First-principles data

CrFePd2Pt4 in P4/mmm, No. 123 by MACE-MPA-0 (machine-learned potential) -> C44 117.7 GPa, max. Γ phonon freq. (computed cell) 203.8 cm^-1, mixing enthalpy with respect to P4/mmm CrFePt6 and P4/mmm CrFePd6 -16.19 meV per atom, Poisson's ratio (Hill) 0.312, aggregate compressional wave velocity VP 4.710 km s⁻¹, transverse wave speed cT in a polycrystalline solid 2.460 km s⁻¹